Simulation summary

formula & space group & method & result \\
\hline
Cs$_4$Tl$_3$AgBr$_8$ & R-3m, rhombohedral & r2SCAN+rVV10 & mean Cs Bader volume 39.9 Å3; mean Tl Bader volume 33.4 Å3; mean Ag Bader volume 23.4 Å3; mean Br Bader volume 41.5 Å3 \\
YIrH$_3$ & Cmcm, orthorhombic & r2SCAN & mean Y Bader volume 13.4 Å3; mean Ir Bader volume 20.9 Å3; mean H Bader volume 5.4 Å3 \\
Cu$_4$Au$_3$Ge & P4/mmm, tetragonal & r2SCAN & mean Cu Bader volume 11.2 Å3; mean Au Bader volume 18.5 Å3; mean Ge Bader volume 15.0 Å3 \\
NaLiGa$_2$Si$_4$O$_{12}$ & C2, monoclinic & r2SCAN & mean Na Bader volume 7.5 Å3; mean Li Bader volume 3.6 Å3; mean Ga Bader volume 6.9 Å3; mean Si Bader volume 2.7 Å3; mean O Bader volume 14.2 Å3 \\
Ca$_3$ZnGa$_3$Ge$_2$ & P-62m, hexagonal & r2SCAN & mean Ca Bader volume 13.8 Å3; mean Zn Bader volume 20.1 Å3; mean Ga Bader volume 22.3 Å3; mean Ge Bader volume 29.2 Å3 \\
Ta$_2$MoB$_6$ & P6/mmm, hexagonal & r2SCAN & mean Ta Bader volume 11.3 Å3; mean Mo Bader volume 12.0 Å3; mean B Bader volume 7.8 Å3 \\
Hf$_2$RhIrBi$_2$ & Pm, monoclinic & r2SCAN & mean Hf Bader volume 15.3 Å3; mean Rh Bader volume 22.6 Å3; mean Ir Bader volume 25.7 Å3; mean Bi Bader volume 26.1 Å3 \\
Hf$_2$As & Pnma, orthorhombic & r2SCAN & mean Hf Bader volume 17.5 Å3; mean As Bader volume 22.8 Å3 \\
Ag9Au2Sb & P4/mmm & r2SCAN & mean Ag Bader volume 17.0 Å3; mean Au Bader volume 20.1 Å3; mean Sb Bader volume 22.6 Å3 \\
ZrNi$_4$Zn$_3$ & Pmma, orthorhombic & r2SCAN & mean Zr Bader volume 12.8 Å3; mean Ni Bader volume 13.3 Å3; mean Zn Bader volume 12.1 Å3 \\
Ca$_2$Pt$_3$ & Cmce, orthorhombic & r2SCAN & mean Ca Bader volume 13.5 Å3; mean Pt Bader volume 26.1 Å3 \\
Y$_2$Zr$_3$Rh$_2$ & C2/m, monoclinic & r2SCAN & mean Y Bader volume 18.5 Å3; mean Zr Bader volume 21.3 Å3; mean Rh Bader volume 29.5 Å3 \\
CaMnRhSi$_2$ & I-4m2, tetragonal & r2SCAN & mean Ca Bader volume 12.8 Å3; mean Mn Bader volume 13.0 Å3; mean Rh Bader volume 20.9 Å3; mean Si Bader volume 18.2 Å3 \\
ZrRhPdGa & F-43m, cubic & r2SCAN & mean Zr Bader volume 12.6 Å3; mean Rh Bader volume 19.4 Å3; mean Pd Bader volume 18.2 Å3; mean Ga Bader volume 14.0 Å3 \\
LaCo$_2$BC & Cmcm, orthorhombic & r2SCAN & mean La Bader volume 17.6 Å3; mean Co Bader volume 11.9 Å3; mean B Bader volume 11.8 Å3; mean C Bader volume 11.0 Å3 \\
Nb4GaC2Sb & P-6m2 & r2SCAN & mean Nb Bader volume 13.6 Å3; mean Ga Bader volume 20.2 Å3; mean C Bader volume 11.7 Å3; mean Sb Bader volume 23.6 Å3 \\
Sc$_7$Cu$_2$Se$_2$ & Imm2, orthorhombic & r2SCAN & mean Sc Bader volume 14.3 Å3; mean Cu Bader volume 31.7 Å3; mean Se Bader volume 29.6 Å3 \\
Ti$_4$CuAl$_3$ & Pmma, orthorhombic & r2SCAN & mean Ti Bader volume 12.6 Å3; mean Cu Bader volume 19.0 Å3; mean Al Bader volume 18.7 Å3 \\
Sc$_7$SiS$_5$ & Cmcm, orthorhombic & r2SCAN & mean Sc Bader volume 11.9 Å3; mean Si Bader volume 33.2 Å3; mean S Bader volume 24.7 Å3 \\
Cs$_2$Li$_2$HfS$_4$ & C2/m, monoclinic & r2SCAN & mean Cs Bader volume 34.8 Å3; mean Li Bader volume 3.4 Å3; mean Hf Bader volume 12.8 Å3; mean S Bader volume 32.2 Å3 \\
Rb2SbBrCl6 & P-1 & r2SCAN+rVV10 & mean Rb Bader volume 28.6 Å3; mean Sb Bader volume 12.6 Å3; mean Br Bader volume 42.8 Å3; mean Cl Bader volume 32.1 Å3 \\
Na$_2$TeO$_4$ & P2$_1$/c, monoclinic & r2SCAN & mean Na Bader volume 8.6 Å3; mean Te Bader volume 9.0 Å3; mean O Bader volume 16.4 Å3 \\
Rb$_3$CeY$_3$Se$_8$ & R-3m, rhombohedral & r2SCAN+rVV10 & mean Rb Bader volume 28.9 Å3; mean Ce Bader volume 19.4 Å3; mean Y Bader volume 15.3 Å3; mean Se Bader volume 39.3 Å3 \\
YIrSi$_2$ & Cmcm, orthorhombic & r2SCAN & mean Y Bader volume 15.1 Å3; mean Ir Bader volume 25.9 Å3; mean Si Bader volume 15.3 Å3 \\
TlAgSbBr$_6$ & P-31c, trigonal & r2SCAN+rVV10 & mean Tl Bader volume 27.3 Å3; mean Ag Bader volume 19.2 Å3; mean Sb Bader volume 19.7 Å3; mean Br Bader volume 36.9 Å3 \\
SrCuScS3 & Cmcm & r2SCAN & mean Sr Bader volume 18.2 Å3; mean Cu Bader volume 12.4 Å3; mean Sc Bader volume 10.1 Å3; mean S Bader volume 26.5 Å3 \\
Tl$_2$Cr$_2$SnS$_6$ & P-31m, trigonal & r2SCAN & mean Tl Bader volume 30.7 Å3; mean Cr Bader volume 9.8 Å3; mean Sn Bader volume 14.5 Å3; mean S Bader volume 26.1 Å3 \\
RbNpS$_2$ & R-3m, rhombohedral & r2SCAN+rVV10 & mean Rb Bader volume 27.8 Å3; mean Np Bader volume 21.4 Å3; mean S Bader volume 32.7 Å3 \\
C$_{12}$H$_{12}$Cu$_3$N$_8$ & P-1, triclinic & r2SCAN+rVV10 & mean Cu Bader volume 17.6 Å3; mean C Bader volume 9.4 Å3; mean N Bader volume 12.7 Å3; mean H Bader volume 5.6 Å3 \\
AuTi3N2 & P63/mmc & r2SCAN & mean Au Bader volume 23.3 Å3; mean Ti Bader volume 8.8 Å3; mean N Bader volume 11.4 Å3 \\
Sr$_2$Ag(AsO$_4$)$_2$ & C2/m, monoclinic & r2SCAN & mean Ag Bader volume 20.2 Å3; mean Sr Bader volume 17.6 Å3; mean As Bader volume 7.8 Å3; mean O Bader volume 16.3 Å3 \\
Ta$_3$AsS$_3$ & P6$_3$/m, hexagonal & r2SCAN & mean Ta Bader volume 13.5 Å3; mean As Bader volume 20.1 Å3; mean S Bader volume 23.8 Å3 \\